Calculated properties

Sc₂CuSi₂(211) (P4/mbm, tetragonal); r2SCAN; vacuum work function: 3.90 eV
TaNi2Te3 (P21/m), (10-1) surface, no spin; r²SCAN+rVV10; vacuum work function: 4.68 eV
Li₃RhAl₄(114) (I4/mmm, tetragonal); r2SCAN; vacuum work function: 3.45 eV
ε-dititanium nitride(101); r2SCAN; vacuum work function: 3.03 eV
Zr₂CuGeSi₃(170) (Cmcm, orthorhombic); r2SCAN; vacuum work function: 4.32 eV
NdRhIn2 (Cmcm), (170) surface; r2SCAN; vacuum work function: 3.51 eV
Ta2AuAl3 (P63/mmc), (21-30) surface; r2SCAN; vacuum work function: 4.36 eV
MgCu2-type SrAl₂(211) (Fd-3m, cubic); r2SCAN; vacuum work function: 3.26 eV
MoNi₄As₂(211) (P4₂/mnm, tetragonal), spin-paired calculation; r2SCAN; vacuum work function: 4.87 eV
Sc₃ZnN(100) (Imma, orthorhombic); r2SCAN; vacuum work function: 2.57 eV
Fe₁₀AlB₃(111) (Fm-3m, cubic); r2SCAN; vacuum work function: 4.06 eV
YGa₂(10-12) (P6/mmm, hexagonal); r2SCAN; vacuum work function: 3.54 eV
ScCuSi(100) (Pnma, orthorhombic); r2SCAN; vacuum work function: 2.23 eV
RbAlP(01-13) (P-3m1, trigonal); r2SCAN; vacuum work function: 2.19 eV
Ti₂Ni(112) (I4/mmm, tetragonal), spin-paired calculation; r2SCAN; vacuum work function: 3.70 eV
Tb₃CoNi(10-1) (C2/m, monoclinic); r2SCAN; vacuum work function: 2.61 eV
NiCuAl(130) (Cmcm, orthorhombic), spin-paired calculation; r2SCAN; vacuum work function: 4.39 eV
Mg4Rh7P6 (Im-3m), (211) surface; r2SCAN; vacuum work function: 4.22 eV
ErMn2Ge2 (I4/mmm), (103) surface; r2SCAN; vacuum work function: 3.98 eV
Sc₅Ge₃(10-12) (P6₃/mcm, hexagonal); r2SCAN; vacuum work function: 3.72 eV
Mn₂CoGe(010) (Imm2, orthorhombic); r2SCAN; vacuum work function: 4.49 eV
LaPdCuGa2 (P4/nmm), (103) surface; r2SCAN; vacuum work function: 3.84 eV
LaPd₂Al₂(111) (P4/nmm, tetragonal); r2SCAN; vacuum work function: 3.66 eV
Nd2Al3Si (P6/mmm), (20-21) surface; r2SCAN; vacuum work function: 3.92 eV